We ran r2SCAN on the (0 0 1) facet of CuHo5S4 (space group I4/m) and found that its surface energy per unit area is 0.9 J m⁻². When AsBa4BiO (space group I4mm) is calculated with r2SCAN+rVV10, the atomic volume is 35 Å³/atom. When Al12Mo (space group Im-3) is calculated with r2SCAN, the density is 3.27 g/cc, the energy above the lowest-energy combination of other phases is 16 meV/atom, the crystal binding energy relative to isolated atoms is 3.86 eV/atom and the D(EF) is 0.27 per eV per atom. In the lab, Al12Mo (Im-3) shows a density of 3.28 g/cm³ (pycnometric). When Bi2Hf6Ru (space group P-62m) (gap: HSE06) is calculated with Meep, on r2SCAN, the mask-induced best-focus difference between two pitches is 7.5 nm and the image contrast of the mask's dense lines is 93.8 %. When mercuric molybdate (space group C2/c) is calculated with an optimally tuned hybrid (PBE-based, with a spin-orbit correction), the theoretical band gap indirectness (E_dir − Eg) from the optimally tuned hybrid is 0.27 eV. We ran r2SCAN+rVV10 on Pr3Mg2Zn9 (space group Immm) and found that its atomic volume is 19 Å³/atom. When SbSc5Te5 (space group C2/m) is calculated with r2SCAN, the density is 5.42 g/cc, the energy above the lowest-energy combination of other phases is 28 meV/atom, the crystal binding energy relative to isolated atoms is 4.45 eV/atom and the D(EF) is 0.42 per eV per atom. When Al2AsSb (space group I-42d) (temperature: 300) is calculated with Boltzmann equation in r2SCAN, the average lattice thermal conductivity at 300 K from the Boltzmann transport equation with r2SCAN is 43.53 W/m·K, the lattice thermal conductivity along the least conductive direction at 300 K (BTE, r2SCAN) is 40.73 W/m·K, the lattice thermal conductivity anisotropy ratio κ_max/κ_min at 300 K (BTE, r2SCAN) is 1.10, the ⟨Γ/ω⟩ (phonon BTE, r2SCAN, 300 K) is 0.23 % and the wave-like tunneling fraction of the lattice thermal conductivity at 300 K from the Boltzmann transport equation with r2SCAN is 0.48 %. We ran PBEsol on CoNi2Sn4 (space group C2/m) and found that its formation enthalpy is -0.2 eV/atom. We ran r2SCAN on the (116) surface of NiAl2 (space group I4/mmm) (no spin) and found that its surface energy per unit area is 1.8 J m⁻². When Bi8Se7 (space group P-3m1) is calculated with r2SCAN+rVV10, the shear modulus is 19 GPa and the tensile modulus is 48 GPa. When the (0 1 0) facet of O5SbV (space group Cc) is calculated with r2SCAN, the surface energy per unit area is 0.7 J m⁻².